crystal	space group	system	theory	remark	result
tetragonal Ba2MnZn2As2O2	No. 139	(001)-layered antiferromagnetic order	WC	-	N(E) within ~0.4 eV of EF 0.269 states/eV per atom; largest atomic spin magnetic moment 4.147 Bohr magnetons
triclinic C14H12N2S4	No. 2	-	HSE06+D3(BJ)	doubtful: it includes the strain energy of another functional's geometry	E_form 0.02 eV atom⁻¹
orthorhombic TiRu3Al5	No. 44	pressure: 5 GPa	TASK	-	N(E) within ~0.2 eV of EF 0.361 states/eV per atom
monoclinic InAl5Sb6	No. 6	under biaxial strain of -0.5% in the (001) plane	HSE06@PBE	-	calculated direct band gap 1.767 eV
orthorhombic ZrAu3	No. 59	under biaxial strain of -3% in the (010) plane	MACE-MPA-0 (machine-learned potential)	-	volume 18.5 Å³/atom
Sr2MnZnO2SeS	P3m1	-	PBEsol	-	volume 19.8 Å³/atom
trigonal Al6NP4As	No. 156	pressure: 4 GPa	rSCAN	-	volume 18.4 Å³/atom
Co2TaSi2	I4/mmm	-	PET-OMat-S (machine-learned potential)	-	elastic tensor component C44 90.17 GPa; ν_VRH 0.304; polycrystalline longitudinal elastic wave velocity vl 5.977 km s⁻¹; polycrystalline shear wave velocity 3.173 km s⁻¹; Debye temperature (elastic) 451.7 K